First-principles data

compound  symmetry  method  calculated band gap [eV]
orthorhombic Y₄PSb₃  No. 65  PBEsol+SOC  0.0
trigonal KAgTiF₆  No. 149  AM05  2.6